Compound & System & Theory & Remark & Mean length of the stretching bonds [Å] & Cartesian force constant between the bond's two atoms (along the bond) [eV/Å²] & Share of the named motion in the band [%] \\
\hline
α-cristobalite SiO2(101) with 4.9 single silanols per nm² & band of the symmetric C-H stretch of CH2 bonded to two C (mixed with the C-H stretch of CH2 bonded to two C; the lower in wavenumber of 2 such; one mode per cell) at the reacting site after the step O-H* + Ir(EtCp)(cod) → O-Ir(cod)* + EtCpH (cod = 1,5-cyclooctadiene), 1.6 nm² cell & r²SCAN+rVV10 & the product may have lower forms & 1.099 & 28.2 & 71 \\